We ran PBE+D3(BJ) on ordered W$_{0.5}$Mo$_{0.5}$NI (P$\bar{6}$m2, no. 187) and found that its DOS near E$_F$ (about ±0.2 eV) is 0.426 states/eV per atom. We ran PBEsol+SOC on A15 GaMo$_3$ and found that its DOS near E$_F$ (about ±0.2 eV) is 0.459 states/eV per atom. We ran LDA on AlNbN$_2$ (P3m1, no. 156) (same cell size and shape as NbVN$_2$) and found that its DOS near E$_F$ (about ±0.2 eV) is 0.512 states/eV per atom and its mean Fermi speed is 2.904 10⁵ m/s. When CdZrO2Se (P4/mmm) (on the lattice of CdTiO2Se) is calculated with PBEsol (remark: doubtful: a control may not isolate what it is meant to, or may not be quite as described), the DOS near E$_F$ (about ±0.2 eV) is 0.244 states/eV per atom. We ran LDA on PtIrSi$_2$ (Pmn2$_1$, no. 31) and found that its DOS near E$_F$ (about ±0.2 eV) is 0.137 states/eV per atom. When Cu3Au-type Pt$_3$Ti is calculated with WC (remark: doubtful), the DOS near E$_F$ (about ±0.2 eV) is 0.369 states/eV per atom. We ran AM05 on ordered Si$_{0.5}$Ge$_{0.3}$Sn$_{0.2}$ (R3m, no. 160) ((0001) plane strained biaxially by +1.5%) and found that its DOS near E$_F$ (about ±0.2 eV) is 0.055 states/eV per atom. When SnIn$_3$Ag$_3$Sb (Pmm2, no. 25) (uniaxial strain ε = +2.4% along [010]) is calculated with vdW-DF-cx, the DOS near E$_F$ (about ±0.2 eV) is 0.374 states/eV per atom. We ran PBE on CdCo3O4 (Pm) (remark: not the ground state) and found that its DOS near E$_F$ (about ±0.2 eV) is 0.557 states/eV per atom, its spin polarization near the Fermi level is -94.83 % and its largest on-site spin moment is 2.606 μ_B. We ran PBEsol on GaCdPtLi (F$\bar{4}$3m, no. 216) and found that its DOS near E$_F$ (about ±0.2 eV) is 0.289 states/eV per atom, its mean Fermi speed is 11.01 10⁵ m/s, its isotropic shear modulus μ (Hill approximation) is 26.21 GPa, its Hill Young's modulus E$_H$ is 72.92 GPa, its c$_{11}$ is 122.8 GPa and its c$_{12}$ is 105.7 GPa. When Bi (P4/nmm, no. 129) (pressurized to 4.5 GPa) is calculated with PBEsol, the DOS near E$_F$ (about ±0.2 eV) is 0.500 states/eV per atom and the mean Fermi speed is 13.78 10⁵ m/s. When ReTiGe (P$\bar{6}$2m, no. 189) ([11$\bar{2}$0] axis strained by +2%, remaining dimensions unchanged) is calculated with r²SCAN, the DOS near E$_F$ (about ±0.2 eV) is 0.215 states/eV per atom, the strain-induced change in total energy is 6.627 meV per atom and the axial stress under uniaxial loading (tensile positive) is 7.158 GPa.